At the HISS level, the point defect Ca_Si in 4H-silicon carbide in #186 (at a cubic (k) Si lattice site, total spin moment 2 μB in the 0 charge state and 1 μB in the -1 charge state) (remark: the spin is unsure; such values missed their lab check) shows an emission linewidth at 0 K for electron capture by the 0 charge state of 0.42 eV and a free-to-bound emission linewidth at 0 K (hole capture in charge state -1) of 0.41 eV.

According to HISS, the point defect N_O in α-quartz silica (N↑ − N↓ equivalent to 2 μB at q = +1 and 1 μB at q = 0) (remark: such values missed their lab check) has an emission linewidth at 0 K for electron capture by the +1 charge state of 0.77 eV.

According to HSE, the point defect Clᵢ in Si (silicon) (N↑ − N↓ equivalent to 0 μB at q = +1 and 1 μB at q = 0) (remark: depends on the cell's size; such values missed their lab check) has a free-to-bound emission linewidth at 0 K (hole capture in charge state 0) of 0.08 eV.

According to HSE, Au on Ga's site in zinc-blende GaP in F-43m (net spin 2 μB at charge 0 and 1 μB at charge -1) (remark: the spin is unsure; such values missed their lab check) has an emission linewidth at 0 K for electron capture by the 0 charge state of 0.12 eV and a free-to-bound emission linewidth at 0 K (hole capture in charge state -1) of 0.13 eV.

According to HSE, Sn on Hf's site next to a vacancy of O in monoclinic HfO2 in P21/c (on the O site with 3 Hf neighbours at a mean 2.08 Å, net spin 0 μB at charge +2 and 1 μB at charge +1, in a metastable form at charge +1) (remark: one charge is never the lowest (negative U); the host also self-traps holes; such values missed their lab check) has a free-to-bound emission linewidth at 0 K (hole capture in charge state +1) of 0.55 eV.

According to HSE, the point defect Rh_Si in zinc-blende SiGe (ordered compound, not a random alloy, M_tot(q = 0) = 1 μB, M_tot(q = -1) = 0 μB) (remark: the same atoms are lower as another defect; such values missed their lab check) has an emission linewidth at 0 K for electron capture by the 0 charge state of 0.10 eV and a free-to-bound emission linewidth at 0 K (hole capture in charge state -1) of 0.12 eV.

According to HISS, Cr on Ga's site in zinc-blende GaAs in F-43m (net spin 2 μB at charge +1 and 3 μB at charge 0) (remark: may be a broken-symmetry spin state; such values missed their lab check) has an emission linewidth at 0 K for electron capture by the +1 charge state of 0.11 eV.

According to DD-r²SCAN, the point defect Os_Zr in monoclinic zirconia (N↑ − N↓ equivalent to 2 μB at q = 0 and 1 μB at q = -1) (remark: such values missed their lab check) has an emission linewidth at 0 K for electron capture by the 0 charge state of 0.53 eV.

According to HISS, the point defect V_Si in zircon-type hafnium silicate (spin state with total moment 1 μB for defect charge -3 and 0 μB for defect charge -4, metastable form of the defect at charge -4) (remark: one charge is never the lowest (negative U); such values missed their lab check) has an emission linewidth at 0 K for electron capture by the -3 charge state of 0.59 eV and a free-to-bound emission linewidth at 0 K (hole capture in charge state -4) of 0.57 eV.

According to HISS, the point defect S_N in beta-silicon nitride (on N bonded to 3 Si at 1.74 Å on average, magnetization 1 μB per cell at charge -2 and 0 μB per cell at charge -3, not the lowest-energy form at charge -2) (remark: it has rearranged away from the named sites; one charge is never the lowest (negative U); such values missed their lab check) has a free-to-bound emission linewidth at 0 K (hole capture in charge state -3) of 0.47 eV.

According to HSE, the Mn_Ga–V_Ga complex in GaN (gallium nitride) (N↑ − N↓ equivalent to 2 μB at q = -1 and 3 μB at q = -2) (remark: the spin is unsure; may be a broken-symmetry spin state; such values missed their lab check) has an emission linewidth at 0 K for electron capture by the -1 charge state of 0.42 eV.

According to HISS, the point defect Ir_Ga in CuAu-type GaInAs₂ (N↑ − N↓ equivalent to 1 μB at q = +1 and 2 μB at q = 0) (remark: the spin is unsure; such values missed their lab check) has an emission linewidth at 0 K for electron capture by the +1 charge state of 0.12 eV and a free-to-bound emission linewidth at 0 K (hole capture in charge state 0) of 0.12 eV.

At the r²SCAN level, Hg on C's site in C in Fd-3m (net spin 1 μB at charge -1 and 0 μB at charge -2) (remark: such values missed their lab check) shows an emission linewidth at 0 K for electron capture by the -1 charge state of 0.14 eV.

According to HISS, the point defect Ag_Ga in β-gallium oxide (Ga site with O coordination number 6 and average bond distance 2.00 Å, supercell moment 2 μB for charge 0, 1 μB for charge -1) (remark: such values missed their lab check) has an emission linewidth at 0 K for electron capture by the 0 charge state of 0.56 eV.

According to r²SCAN, Pt on Hf's site in HfZrO4 in Pc (net spin 0 μB at charge -2 and 1 μB at charge -3, in a metastable form at charge -2) (remark: it has rearranged away from the named sites; one charge is never the lowest (negative U); the host also self-traps holes; such values missed their lab check) has a free-to-bound emission linewidth at 0 K (hole capture in charge state -3) of 0.49 eV.

At the HISS level, the point defect W_In in InGaZnO₄ (IGZO) in #10 (cations ordered, In site, first shell of 6 O with mean distance 2.19 Å, m_tot = 0 μB at q = +3 and 1 μB at q = +2) (remark: such values missed their lab check) shows a free-to-bound emission linewidth at 0 K (hole capture in charge state +2) of 0.38 eV.

According to DD-r²SCAN, the point defect N_Ge in Ge (germanium) (N↑ − N↓ equivalent to 0 μB at q = +1 and 1 μB at q = 0) (remark: such values missed their lab check) has an emission linewidth at 0 K for electron capture by the +1 charge state of 0.05 eV and a free-to-bound emission linewidth at 0 K (hole capture in charge state 0) of 0.06 eV.

According to HSE, the point defect V_O in cubic indium oxide (N↑ − N↓ equivalent to 0 μB at q = +2 and 1 μB at q = +1) (remark: the host also self-traps holes; such values missed their lab check) has a free-to-bound emission linewidth at 0 K (hole capture in charge state +1) of 0.39 eV.

At the HSE level, Ru on Al's site in wurtzite AlN in P63mc (net spin 0 μB at charge +1 and 1 μB at charge 0) (remark: such values missed their lab check) shows an emission linewidth at 0 K for electron capture by the +1 charge state of 0.54 eV and a free-to-bound emission linewidth at 0 K (hole capture in charge state 0) of 0.54 eV.